| crystal | space group | method | refractive index at long wavelengths | electronic permittivity | refractive index at 589 nm | birefringence at long wavelengths | birefringence at 589 nm | Abbe number |
|---|---|---|---|---|---|---|---|---|
| monoclinic C₃H₂KN₅O₅ | P2₁/c, No. 14 | r²SCAN+rVV10 shifted to the HSE06 gap | 1.80 | 3.23 | 1.87 | 0.255 | 0.263 | 13 |